triclinic Cr2Li9N7 (P1) / r²SCAN / theoretical minimum direct band gap: 1.79 eV
orthorhombic RuSSe (Pmn21) / HSE / theoretical minimum direct band gap: 2.08 eV